Computed values

A C atom (bonded to 2 H and C, and to O of the surface) of intact adsorbed C2H4 on bare monoclinic HfO2(001) (coverage 0.95 per nm²) was studied in r²SCAN ΔSCF on r²SCAN+rVV10 geometries (remark: its lab check passed, but had no case like this; the surface is metastable, as it has a lower form; a bond of the surface opens), where its C 1s binding energy (referenced to the vacuum level of the adsorbate-free surface, calibrated to one measured line) equals 291.43 eV.
A C atom (in a molecule with no bond to the surface; bonded to 3 H and C; one of 6 alike) of intact adsorbed Ir(acac)3 on hydroxylated α-Al2O3(0001) (15.3 bridging OH/nm²) (coverage = 0.73/nm2) was studied in r²SCAN ΔSCF on r²SCAN+rVV10 geometries (remark: its lab check passed, but had no case like this), where its C 1s binding energy (referenced to the vacuum level of the adsorbate-free surface, calibrated to one measured line) equals 289.51 eV.
Within HSE06 ΔSCF on r²SCAN+rVV10 geometries, a C atom (in C11H20O2; bonded to 4 C; C-C 1.52 to 1.54 Å) of reacted 2,2,6,6-tetramethyl-3,5-heptanedione (enol) (inserted into a surface Si-N bond) on amorphous Si3N4 (NH2: 4.3 nm⁻², NH: 4.3 nm⁻²) (coverage = 0.43/nm2) (remark: its lab check passed, but had no case like this; one small patch, and a learned potential made the glass; the surface is metastable, as it has a lower form; other products may be lower) is found to have a C 1s binding energy (referenced to the vacuum level of the adsorbate-free surface, calibrated to one measured line) of 289.78 eV.
A C atom (bonded to 3 H and C) of intact adsorbed EtSH on clean (0001) surface of hexagonal La2O3 (coverage = 0.83/nm2) was studied in r²SCAN ΔSCF on r²SCAN+rVV10 geometries (remark: its lab check passed, but had no case like this; at best metastable, as a reacted form is lower; a little less sure, as it converged slowly), where its C 1s binding energy (referenced to the vacuum level of the adsorbate-free surface, calibrated to one measured line) equals 290.07 eV.
Within PBEsol ΔSCF on r²SCAN+rVV10 geometries, a C atom (in C4H9O; bonded to O and 3 C) of reacted Hf(OtBu)4 (split into C12H27HfO3 (on O) and C4H9O (on Mo)) on Mo(110), with half a layer of O in threefold hollows (2×1) (coverage 0.55 per nm²) (remark: its lab check passed, but had no case like this; other products may be lower) is found to have a BE(C 1s) relative to the Fermi edge with single-line experimental calibration of 286.09 eV.
A C atom (bonded to 3 H and N; one of 8 alike) of intact adsorbed Hf(NMe2)4 on dimerized (100) face of Si0.5Ge0.5, each dimer carrying OH on its silicon atom and H on its germanium atom, with the OH groups zigzagging from side to side along the row (coverage = 0.82/nm2) was studied in HSE06 ΔSCF on r²SCAN+rVV10 geometries (remark: its lab check passed, but had no case like this; one random arrangement of the alloy; at best metastable, as a reacted form is lower), where its C 1s binding energy (referenced to the vacuum level of the adsorbate-free surface, calibrated to one measured line) equals 290.43 eV.
Within HSE06 ΔSCF on r²SCAN+rVV10 geometries, a surface C atom (bonded to 3 C, and to B of the adsorbate; 0.1 Å above the adsorbate-free surface's top heavy atom) beside reacted BCl3 (split into BCl2 (on C) and Cl (on C)) on bare diamond(100), with symmetric dimers (2×1) (coverage 0.99 per nm²) (remark: its lab check passed, but had no case like this; other products may be lower) is found to have a C 1s binding energy (referenced to the vacuum level of the adsorbate-free surface, calibrated to one measured line) of 290.63 eV and a C 1s relative binding energy (substrate line set to zero) of -0.37 eV.
A C atom (in C8H13Pt; bonded to 3 H and Pt; C-Pt 2.02 Å) of the adsorbed product of the step Pt(MeCp)Me3 → Pt(MeCp)Me2* + Me* on clean (111) surface of rhodium (coverage = 1.01/nm2) was studied in RPBE ΔSCF on r²SCAN+rVV10 geometries (remark: its lab check passed, but had no case like this; the product may have lower forms), where its BE(C 1s) relative to the Fermi edge with single-line experimental calibration equals 283.29 eV.
Within HSE06 ΔSCF on r²SCAN+rVV10 geometries, a C atom (bonded to H and 2 C; one of 2 alike) of intact adsorbed aniline on bare (11-20) face of 4H-SiC (coverage = 0.93/nm2) is found to have a C 1s binding energy (referenced to the vacuum level of the adsorbate-free surface, calibrated to one measured line) of 289.77 eV and a C 1s relative binding energy (substrate line set to zero) of 1.87 eV.
Within RPBE ΔSCF on r²SCAN+rVV10 geometries, a C atom (in C2H5; bonded to 2 H and C, and to 3 Ta of the surface) of reacted EtSH (split into C2H5 (on Ta), S (on Ta) and H (on Ta)) on bare θ-TaN(0001), ending in Ta (coverage = 1.12/nm2) (remark: its lab check passed, but had no case like this; the surface is metastable, as it has a lower form; other products may be lower) is found to have a BE(C 1s) relative to the Fermi edge with single-line experimental calibration of 284.77 eV.
Within r²SCAN ΔSCF on r²SCAN+rVV10 geometries, a C atom (in CH3ClSi; bonded to 3 H and Si) of reacted SiMeCl3 (split into CH3ClSi (on O and Ru) and 2 × Cl (on Ru)) on (2×2)-O/Ru(0001) (0.25 ML, hcp hollow) (coverage = 0.99/nm2) (remark: its lab check passed, but had no case like this; other products may be lower) is found to have a BE(C 1s) relative to the Fermi edge with single-line experimental calibration of 283.72 eV.
Within r²SCAN ΔSCF on r²SCAN+rVV10 geometries, a C atom (in a molecule with no bond to the surface; bonded to H, 2 C and Ru; one of 8 alike) of intact adsorbed Ru(EtCp)2 on bare, unpassivated (100) MgO (coverage = 0.71/nm2) (remark: its lab check passed, but had no case like this) is found to have a C 1s binding energy (referenced to the vacuum level of the adsorbate-free surface, calibrated to one measured line) of 289.21 eV.
A C atom (bonded to 2 H, N and C; one of 6 alike) of intact adsorbed Ta(NtBu)(NEt2)3 on bare, unpassivated NiSi(010) (space group No. 62, Pnma setting, b shortest) (coverage = 0.44/nm2) was studied in r²SCAN ΔSCF on r²SCAN+rVV10 geometries (remark: its lab check passed, but had no case like this; the thin slab distorts; the surface is metastable, as it has a lower form), where its BE(C 1s) relative to the Fermi edge with single-line experimental calibration equals 286.28 eV.
A C atom (in C11H10Co2O5; bonded to H, C and 2 Co) of the adsorbed product of the step CCTBA → CO* + C11H10Co2O5* (CCTBA dissociates at its Co-C bond) on clean (111) surface of iridium (coverage = 0.98/nm2) was studied in PBEsol ΔSCF on r²SCAN+rVV10 geometries (remark: its lab check passed, but had no case like this; the product may have lower forms; a charge-transfer final state, so the main line may lie higher), where its BE(C 1s) relative to the Fermi edge with single-line experimental calibration equals 283.55 eV.
Within RPBE ΔSCF on r²SCAN+rVV10 geometries, a C atom (in C5O5W; bonded to O and W, and to Pt of the surface; one of 3 alike) of the adsorbed product of the step W(CO)6 → W(CO)5* + CO* on clean (111) surface of platinum (coverage = 0.94/nm2) (remark: its lab check passed, but had no case like this; the program warned about the relaxation's electronic state; the product may have lower forms) is found to have a BE(C 1s) relative to the Fermi edge with single-line experimental calibration of 285.33 eV.
A C atom (bonded to H, 2 C and Mg; one of 3 alike) of intact adsorbed MgCp2 on clean m-ZrO2(-111) (coverage = 0.75/nm2) was studied in PBEsol ΔSCF on r²SCAN+rVV10 geometries (remark: its lab check passed, but had no case like this; partly dissociated, with a bond stretched by over 18%), where its C 1s binding energy (referenced to the vacuum level of the adsorbate-free surface, calibrated to one measured line) equals 289.25 eV.